Calculated properties

CoNiW2P4 (P-3m1), neutral nickel vacancy, supercell of 32 atoms by DFT (r2SCAN) -> mean outward relaxation of the nearest neighbours around the defect -0.012 angstrom, max. displacement of host atoms 0.042 angstrom
NbS2, P substituting for S in a sheet, 1 in 24 by MACE-MPA-0 (machine-learned potential) (remark: doubtful: the cells may differ in a second way, such as a distortion that only some of them made, so their differences needn't come from the stated change) -> substitutional energy 1.43 eV